DFT-r2SCAN predicts that LiPr2(CN2)2F3 in C2/c (remark: 4f moments left out) has a magnetic moment of 0.0 μB/atom.
DFT-r2SCAN predicts that Pr24Mg7Al in P4/mmm (remark: 4f moments left out) has a magnetic moment of 0.0 μB/atom.
DFT-HSE06 predicts that BaW2O6 in No. 58 has a magnetic moment of 0.0 μB/atom.
DFT-HSE06 predicts that Nd2Mo4O15 in No. 2 (remark: 4f moments left out) has a magnetic moment of 0.0 μB/atom.